We ran HSE on interstitial H near the interface of SiO2 on relaxed Si0.75Ge0.25(001) (0.2 Å into Si0.75Ge0.25 from interface 1, Si coordination 2 (charge +1) and 1 (charge -1)) (remark: one site in one model; a metastable level; its depth differs with its charge; this method missed its lab check; includes rebonding) and found that its defect level above the Si0.75Ge0.25 VBM for a change of charge from -1 to 0 with atoms frozen in the initial-state geometry is -0.29 eV, its relaxation energy after the vertical transition from charge -1 to 0 is 0.75 eV and its offset ΔQ of the potential energy minima in the configuration coordinate diagram, 0/-1 is 11.1 amu^½ Å.